{"formula": "regular carbon-carbon bond close to the polar-face 4H-SiC/SiO2 interface in model 4", "case": "1.1 Å into the 4H-SiC from interface 1, the Si face, (0001), of 4H-SiC against SiO2, at a site bonded to 1 C + 3 Si", "xc": "HSE06", "remark": "one site in one model; the defect moves or rebonds away from this site; this method missed its lab check", "position of the +2/0 charge transition level relative to the valence-band maximum of 4H-SiC [eV]": 0.10, "+2/0 defect level measured down from the conduction-band bottom of 4H-SiC [eV]": 3.04, "thermodynamic transition level ε(+2/0) relative to the valence band maximum of amorphous SiO2 [eV]": 2.61, "EC − Et (+2/0, a-SiO2) [eV]": 4.86}